{"compound": "isolated neutral Ba–Bi atom pair", "system": "pair energy minus the sum of the isolated-atom energies, lowest state found", "method": "scalar-relativistic PBE0", "remark": "not checked against measurements; lacks spin-orbit coupling, which matters here", "interaction energy (2 Å apart) [eV]": 9.848, "interaction energy (2.2 Å apart) [eV]": 3.828, "interaction energy (2.4 Å apart) [eV]": 0.789, "interaction energy (2.6 Å apart) [eV]": -0.616, "interaction energy (2.8 Å apart) [eV]": -1.120}
{"compound": "amorphous InGaZnO4 (cooled at 270 K/ps)", "system": "Zn atom (bonded to 4 O; 3.82 Å from the defect) at an O vacancy (charge +2; the missing O was bonded to 2 In and 1 Ga; nearest metals Ga at 1.9 Å, In at 2.4 Å, In at 2.6 Å, Ga at 3.5 Å and Ga at 3.5 Å)", "method": "LAK on r2SCAN geometries", "remark": "such values missed their lab check; a learned potential made the glass", "quadrupole coupling C_Q of ⁶⁷Zn [MHz]": -21.6}
{"compound": "Sc5Pt9Si7", "space_group": "P-6", "system": "r2SCAN lattice parameters and atomic positions", "method": "HSE06", "ballistic conductance per area (across the (0001) plane) [×10¹⁵ S/m²]": 0.146, "ballistic conductance per area (across the (10-10) plane) [×10¹⁵ S/m²]": 0.0825, "ballistic conductance per area (across the (11-20) plane) [×10¹⁵ S/m²]": 0.0831, "ballistic conductance per area (across the (10-11) plane) [×10¹⁵ S/m²]": 0.138}
{"compound": "TaCl5/H(1 ML, fcc)/Ru(0001)", "system": "intact molecule, surface coverage 0.99 nm^-2", "method": "r2SCAN+rVV10", "net Bader charge on the adsorbate [e]": -0.06, "work function change on adsorption [eV]": -0.21}